Task: estimate the r2SCAN+rVV10 result for Ca1 Cu1 Ga2 Ni1 [I-4m2, No. 119].
Answer: mean atomic volume 17 A^3/atom

Q: What does HSE12s give for Al1 Cu2 Si1 Zn4 [P-6m2, No. 187] (constrained to the Pt2Zn4AlSi lattice)?
A: The calculated band gap is 0.0 eV.

Task: estimate the PBEsol result for Pt1 Ru1 [P4/mmm, No. 123].
Answer: unit-cell parameter a 2.704 Å, c-axis lattice parameter 3.866 Å, mass density 17.40 g/cm^3, average distance from each atom to its closest neighbor 2.704 Å and average bond length from Ru to its 12 closest atoms 2.714 Å

Task: estimate the MACE-MPA-0 (machine-learned potential) result for Ag1 Be1 Cu1 Ge1 Se4 [I-4, No. 82].
Answer: lowest zone-center optical phonon frequency (negative if imaginary) 52.03 cm-1

Task: estimate the PBEsol result for KSnSeS2 [P1].
Answer: K0 18 GPa

Task: estimate the SCAN result for C2 N1 Zr3 [I4/mmm, No. 139].
Answer: calculated band gap 0.0 eV

Task: estimate the PET-OMat-S (machine-learned potential) result for B5AlN4As2 [P3m1].
Answer: elastic tensor component C44 80.86 GPa, Hill-averaged Poisson ratio 0.335, polycrystalline P-wave velocity 8.148 km s⁻¹, transverse elastic wave velocity in the polycrystal 4.058 km s⁻¹ and θD from the mean sound velocity 643.8 K

Task: estimate the PBEsol result for α-ThSi2-type lanthanum digermanide [I41/amd, No. 141] (remark: without LO-TO splitting).
Answer: highest phonon wavenumber at q = 0 (without LO–TO splitting) 219 cm-1

Q: What does PBEsol give for Al7 Si1 Sr2 [P-4m2, No. 115]?
A: The lowest zone-center optical phonon frequency (negative if imaginary) is 34.08 cm-1, the phonon-induced electrical resistivity parallel to the basal plane at 300 K is 23.29 μΩ·cm, the EPC constant λ is 0.510 and the average distance an electron travels between collisions at 300 K is 6.689 nm.

Q: What does r2SCAN give for Mg5 O6 Zn1 [P4/mmm, No. 123] (4.5 GPa)?
A: The calculated Eg^dir is 4.766 eV.

Task: estimate the r2SCAN result for ordered Mg0.5Cd0.25Zn0.25Te0.5Se0.5 [Pmm2, No. 25].
Answer: electron effective mass m* 0.17 m_0

Q: What does PET-OMat-S (machine-learned potential) give for Co4Ga3Ge [P4/mmm]?
A: The ΔHf is -0.2 eV/atom.

Q: What does PET-OMat-S (machine-learned potential) give for ordered InP0.8As0.2 [I-4, No. 82]?
A: The K0 is 56 GPa.

Q: What does r2SCAN give for Li2 Sb1 Se1 Te3 Y1 [Pm, No. 6] (remark: doubtful)?
A: The electron effective mass m* is 0.40 m_0.

Task: estimate the HSE06 result for Ag1 Se1 Sr1 Te2 Y1 [Cmcm, No. 63].
Answer: ΔHf -1.5 eV/atom

Q: What does r2SCAN give for ordered NaBeSb0.5As0.5 [P-6m2, No. 187] ((1+1) SL)?
A: The mean atomic volume is 21 A^3/atom.

Task: estimate the evGW@r2SCAN result for rutile germanium(IV) oxide (under uniaxial strain of +1.6% in the [001] direction).
Answer: calculated band gap 4.6 eV
As measured, unstrained GeO2 (rutile, P42/mnm) has a band gap of 4.68 eV.

Task: estimate the LDA result for Cr1 Ir5 [Cmmm, No. 65].
Answer: net magnetization 0.1 μB/atom

Q: What does PBEsol give for Ga1 Ge1 K1 S3 Se1 [P1, No. 1]?
A: The static dielectric constant κ is 8.

Task: estimate the r2SCAN result for Ti2Cr [Cmcm] (+2.4% uniaxial strain along [010]).
Answer: distance from titanium to the furthest atom in its first coordination sphere 3.053 Å and mean strain normal to the load axis -0.795 %

Task: estimate the PET-OMat-S (machine-learned potential) result for Al1 Pt5 [P-62m, No. 189] (constrained to the Pt5In lattice) (remark: without LO-TO splitting).
Answer: highest phonon wavenumber at q = 0 (without LO–TO splitting) 146 cm-1

Q: What does PBEsol give for Al5 N4 P1 [I-4m2, No. 119] (remark: without LO-TO splitting)?
A: The highest phonon wavenumber at q = 0 (without LO–TO splitting) is 742 cm-1.

Task: estimate the HSE06+D3(BJ) result for I6 Sn1 Sr2 [C2/m, No. 12] (biaxial ε∥ = +1.5%, (001) plane).
Answer: mean atomic volume 43 A^3/atom

Task: estimate the r2SCAN result for ordered Mg0.5Hg0.5Te [P-4m2, No. 115] (biaxial ε∥ = +0.5%, (001) plane) (remark: without LO-TO splitting).
Answer: highest phonon wavenumber at q = 0 (without LO–TO splitting) 247 cm-1

Q: What does BLYP give for Au2 Se3 Si1 [Cmc21, No. 36] (remark: doubtful: it includes the strain energy of another functional's geometry)?
A: The ΔHf is -0.2 eV/atom.

Task: estimate the r2SCAN result for Mo3 Nb4 Pt1 [Pmmm, No. 47].
Answer: mean atomic volume 17 A^3/atom

Task: estimate the HSE06 result for ordered SnS0.4Se0.6 [Immm, No. 71].
Answer: mean atomic volume 26 A^3/atom

Task: estimate the MACE-MPA-0 (machine-learned potential) result for Au4 Sc1 Zr3 [I4mm, No. 107].
Answer: lowest zone-center optical phonon frequency (negative if imaginary) 46.13 cm-1

Q: What does LAK give for Ca2IrPdZn [Cm]?
A: The average DOS within approximately ±0.4 eV of the Fermi level is 0.351 states/eV per atom.

Task: estimate the PBEsol+SOC result for Al2 Hf1 Mn3 [P4/mmm, No. 123] (+5.4% [100]/[001] shear strain).
Answer: calculated band gap 0.0 eV

Task: estimate the r2SCAN+SOC result for iridium monoboride (IrB) [P63/mmc, No. 194].
Answer: calculated band gap 0.0 eV

Task: estimate the PBEsol on HSE06 bands + spin-orbit coupling result for CdZnSe2 [P-4m2] (remark: doubtful).
Answer: hole drift mobility μp (⊥ c, T = 300 K) 70.49 cm²/(V s), μh,c (300 K) 49.22 cm²/(V s), in-plane averaged hole mobility μh (strained plane, T = 300 K) 70.49 cm²/(V s) and hole mobility perpendicular to the strained plane at 300 K 49.22 cm²/(V s)